{"formula": "Tl7SbSe6", "sg": "R3, #146", "case": "121Sb Mössbauer spectrum", "xc": "r²SCAN+rVV10", "isomer shift against InSb (Sb) [mm/s]": -3.93, "quadrupole coupling (Sb) [mm/s]": 7.26, "field gradient Vzz (Sb) [×10²¹ V/m²]": -16.6, "field gradient's asymmetry (Sb)": 0.00}
{"formula": "Pb2Sb2O7", "sg": "Fd-3m, #227", "case": "121Sb Mössbauer spectrum", "xc": "r2SCAN", "isomer shift against InSb (Sb) [mm/s]": 6.92, "quadrupole coupling (Sb) [mm/s]": 1.70, "field gradient Vzz (Sb) [×10²¹ V/m²]": -3.89, "field gradient's asymmetry (Sb)": 0.00}